Calculated properties

| Crystal | Space group | Functional | Formation energy from the elements [eV atom⁻¹] |
|---|---|---|---|
| monoclinic Cs₄AcY₃Te₈ | C2/m | PBEsol | -1.41 |